First-principles data

Compound  System  Method  Remark  Result
slab model of the orthorhombic Pca21 HfO2 (010) surface (free-standing, 6 cation layers)  c-axis polarization, 1 H2O added to each side of the slab, in-plane cell area 26 Å²  r²SCAN+rVV10  not checked against measurements  average bond length of 2-fold coordinated surface O 1.97 Å; mean Bader charge qB of μ_2-O at the surface -1.22 e; average bond length of 4-fold coordinated surface O 2.19 Å; mean Bader charge qB of μ_4-O at the surface -1.36 e; mean OH–cation bond distance for surface OH with 1 cation neighbour 2.03 Å; mean Bader charge of surface μ_1-OH -0.66 e
ferroelectric Pca2_1 Hf0.5Zr0.5O2(001) film sandwiched between Mo(110) electrodes under short-circuit conditions  8 cation monolayers, ordered alloy, bcc Mo epitaxially strained to the film, abrupt interfaces, single domain, cubic fluorite reference for P, O added at the top interface (added atoms per outermost cation = 1/6)  r²SCAN+rVV10  not checked against measurements  ΦBn(P↑) − ΦBn(P↓), averaged over both interfaces 0.10 eV; excess energy of the P↑ state over the P↓ state -0.07 J/m2; top-electrode voltage at which both polarization states are equally stable (to first order) 0.06 V
Lu-substituted wurtzite GaN (25% cation-site substitution)  zero stress, one Ga36Lu12N48 special quasirandom structure (SQS), single-domain  hybrid DFT (HSE06)  not checked against measurements  piezoelectric stress coefficient e33 1.50 C/m2; piezoelectric stress coefficient e31 -0.54 C/m2; piezoelectric stress coefficient e15 -0.28 C/m2; e31,f -1.21 C/m2
Si3N4 (amorphous, surface NH2: 4.3 nm⁻², surface NH: 4.3 nm⁻²)  etch step (*N)2(*NH)Si(NH2) + H2O(g) → (*N)(*NH)Si(NH2)(OH) + *NH (H2O breaking the Si-N back bond (to *N)), at the Si atom initially coordinated to four N atoms at 1.71, 1.71, 1.81 and 1.85 Å, breaking the 1.85 Å bond, 1.16 nm² supercell  r²SCAN+rVV10  its edge-sharing tetrahedra may be unusually reactive; one patch of a glass that a learned potential made; one site of one small amorphous model; the surface is metastable, as it has a lower form  shift in the cell's outward dipole moment in the adsorbed-product state, referenced to the surface before the step -0.27 e Å
gas-phase reaction Sc(Me-amd)Cp2 → Sc(CH3NC(CH2)NCH3)Cp + CpH  Me-amd: N,N'-dimethylacetamidinate  optB88-vdW//PBE0-D3(BJ)  the same calculation in ωB97M-V missed its lab check on main-group barriers; the saddle lies below the separated products  single-step activation enthalpy at 298 K 193.8 kJ mol⁻¹
the gas-phase oxidative addition Pt(CH2CHCH2)2 + NH3 → PtH(CH2CHCH2)2(NH2)  -  transition-state theory with Eckart tunneling on CCSD(T)//ωB97X-D3(BJ)  the same calculation in ωB97M-V missed its lab check on rates; may be far slower at low pressure; its basis overbinds saddles with such heavy atoms, so the barrier is probably too low  log₁₀ of the rate coefficient in cm³ molecule⁻¹ s⁻¹ at 100 °C in the high-pressure limit -36.7; log₁₀ of the rate coefficient in cm³ molecule⁻¹ s⁻¹ at 200 °C in the high-pressure limit -31.6; log₁₀ of the rate coefficient in cm³ molecule⁻¹ s⁻¹ at 300 °C in the high-pressure limit -28.3; log₁₀ of the rate coefficient in cm³ molecule⁻¹ s⁻¹ at 400 °C in the high-pressure limit -25.9
H2 on Ru(10-11)  -  rev-vdW-DF2  some starts fell apart, so it may be short-lived  shortest H–Ru bond length between adsorbate and surface 1.76 Å; hydrogen–hydrogen bond length in the adsorbate 0.90 Å
the aqueous cleavage of the Si-O bond of Si(OPO(OH)2)(OSiH3)2-OSiH3 (a cluster model of SiO2) by F⁻  3 further explicit waters, etchant at 1 mol/L, associative path  ωB97M-V/SMD//B3LYP-D4  this method missed its lab check  ΔG‡ at 25 °C (maximum rise in G from the reactants or any prior minimum) 24.1 kJ mol⁻¹; log10 of the pseudo-first-order Eyring rate constant per bond in s⁻¹ at 25 °C and 1 mol/L etchant 8.6
hydroxylated α-cristobalite SiO2(101) with 4.9 single silanols per nm²  reaction O-SiMe2(NMe2)* + H2O → O-SiMe(NMe2)(OH)* + CH4 (co-reactant's ligand exchange; following O-H* + SiMe2(NMe2)2 → O-SiMe2(NMe2)* + HNMe2; the grafted Si is bonded to one O of the surface), in-plane supercell area 1.63 nm²  transition-state theory on HSE06-D3(BJ)//r²SCAN+rVV10  r2SCAN+rVV10 missed its lab check on barriers; a higher saddle may lie on the way  log10 of the rate constant in s⁻¹ from the adsorbed state at 300 °C -8.2; log10 of the rate constant in s⁻¹ from the adsorbed state at 400 °C -5.1
gas-phase dissociative electron attachment e⁻ + SiCpF3 → SiF3⁻ + Cp  -  PBE0-D3(BJ)//ωB97X-D3(BJ)  not checked against measurements  thermodynamic threshold (T = 0 K) 1.06 eV
transition state of the gas-phase protolysis Ir(EtCp)(chd) + N2H4 → Ir(NH2NH)(chd) + EtCpH  singlet path; EtCpH: 1-ethylcyclopentadiene, chd: 1,3-cyclohexadiene  ωB97X-D3(BJ)  -  distance between the H and C atoms of the bond being made 1.32 Å; H–C Mayer bond order (forming bond) 0.57
Si  interstitial H (H_i), charge 0, spin 1/2, about D3d symmetry, nucleus: Si with 4 Si at 2.36 Å, 6.64 Å from the atom with the most spin, mean of 2 alike  PBEsol on HSE06 geometries  this charge is never the stable one; probably depends on the cell's size  net spin within the atom's Voronoi cell 0.001 electrons